Computed values

## MoSSe, 2D form, -2% equibiaxial in-plane strain
DFT-LDA results
computed minimum vertical band gap: 1.618 eV

## CsTlCl3 (cesium thallium trichloride) [Pm-3m, cubic]
PBE+D3(BJ) results
density of states within about 0.2 eV of the Fermi energy: 0.207 states/eV per atom

## O8Si3Ti [C2/m, monoclinic]
CHGNet 0.3.0 (machine-learned potential) results
volume: 8.6 A^3/atom

## AsNb3P5Ta3 [Cm, monoclinic], uniaxial strain ∥ [001]: -3.6%, transverse dimensions constant
DFT (PBEsol) results
nearest-neighbor distance averaged over all atoms: 2.484 Å
shortest Nb–neighbor distance in the first coordination shell: 2.463 Å
distance from niobium to the furthest atom in its first coordination sphere: 2.553 Å